DFT results

* amorphous Si3N4 with 4.3 NH2 and 4.3 NH per nm², band of the rock of NH2 bonded to Si (the higher in wavenumber of 2 such; one mode per cell), 1.2 nm² cell: rev-vdW-DF2 (remark: not checked against measurements; one small patch, and a learned potential made the glass) I$_{IR}$ per cell (E ⊥ surface) 4.9 km/mol
* hydroxylated m-HfO$_{2}$(-111) with 2.3 terminal and 2.3 bridging OH groups per nm², band of the bend of OH bonded to Hf (one mode per cell) at the reacting site before the step O-H* + Hf(OMe)4 → O-Hf(OMe)3* + MeOH, supercell cross-section 1.3 nm²: rev-vdW-DF2 (remark: not checked against measurements) I$_{IR}$ per cell (E ⊥ surface) 21 km/mol
* H/Si(110) (H-capped everywhere but the reacting site), band of the Si-Si stretch of SiH3 bonded to Si (mixed with the Ge-Si stretch of SiH2 bonded to Ge and Si; one mode per cell) at the reacting site after the step Si2H6(g) → Si2H5* + H* (at two bonded surface atoms (bare Ge and bare Ge)), supercell cross-section 1.3 nm²: DFT-PBEsol (remark: not checked against measurements; the product may have lower forms; rough, from few k-points) IR intensity per cell summed over both in-plane directions 3.9 km/mol
* a-SiO$_{2}$ surface at a coverage of 4.1 OH/nm², band of the Si-O stretch of OH bonded to Si (mixed with the motion of the slab's own bonds; the higher in wavenumber of 2 such; one mode per cell) at the reacting site before the step O-H* + Si(nPr)Cl3 → O-Si(nPr)Cl2* + HCl, supercell cross-section 1.5 nm²: DFT-PBEsol (remark: not checked against measurements; one small patch, and a learned potential made the glass; rough, from few k-points) IR intensity per cell summed over both in-plane directions 29 km/mol
* hydroxylated α-Al2O3(0001), with 15.3 bridging OH per nm², band of the symmetric C-H stretch of CH3 bonded to Si (3 modes per cell) at the reacting site after the step O-H* + SiMe3Cl → O-SiMe3* + HCl, 1.4 nm² cell: DFT-PBEsol (remark: not checked against measurements; the product may have lower forms) I$_{IR}$ per cell (E ⊥ surface) 8.2 km/mol